First-principles data

scandium hafnium nitride ScHf5N6 in C2/m
functional: linear response in r2SCAN
electron-phonon coupling strength: 0.70

Sc4TiN5 in R-3m, spin-orbit: if heavy
functional: linear response in r2SCAN
electron-phonon coupling strength: 0.36

zirconium titanium carbide Zr2TiC3 in P-3m1
functional: linear response in r2SCAN
electron-phonon coupling strength: 0.22

B2 InLa
functional: linear response in r2SCAN
electron-phonon coupling strength: 0.25

scandium titanium nitride Sc2TiN3 in I4/mmm
functional: linear response in PBEsol
electron-phonon coupling strength: 0.39

Li13Ag3 in Amm2
functional: linear response in r2SCAN
electron-phonon coupling strength: 0.42

niobium copper silicide Nb2CuSi2 in P4/mbm, spin-orbit: if heavy
functional: linear response in r2SCAN
electron-phonon coupling strength: 1.12

CGeNb2 MAX phase in P6_3/mmc
functional: linear response in r2SCAN
electron-phonon coupling strength: 0.39